Calculated properties

SrIrAl4Si2 (space group P4/mmm) by r2SCAN => number of electrons in occupied 5d states per Ir atom 8.3, band center ε_5d − EF of occupied Ir states -3.47 eV, number of electrons in occupied 3p states per Al atom 2.1, band center ε_3p − EF of occupied Al states -4.17 eV, number of electrons in occupied 3p states per Si atom 3.3, band center ε_3p − EF of occupied Si states -3.46 eV
PdPtGe2 (space group #11) by r2SCAN => number of electrons in occupied 4d states per Pd atom 9.2, band center ε_4d − EF of occupied Pd states -3.98 eV, number of electrons in occupied 5d states per Pt atom 8.9, band center ε_5d − EF of occupied Pt states -4.35 eV, number of electrons in occupied 4s states per Ge atom 1.5, band center ε_4s − EF of occupied Ge states -9.17 eV
PCl3 (space group #62) by r²SCAN+rVV10 => number of electrons in occupied 3p states per P atom 2.5, number of electrons in occupied 3p states per Cl atom 5.3, VBM-referenced center of mass of the occupied Cl 3p partial DOS -2.73 eV
CuAu2F8 (space group #2) by r²SCAN+U+rVV10 => number of electrons in occupied 3d states per Cu atom 9.1, VBM-referenced center of mass of the occupied Cu 3d partial DOS -3.35 eV, number of electrons in occupied 5d states per Au atom 8.6, VBM-referenced center of mass of the occupied Au 5d partial DOS -2.81 eV, number of electrons in occupied 2p states per F atom 5.6, VBM-referenced center of mass of the occupied F 2p partial DOS -3.32 eV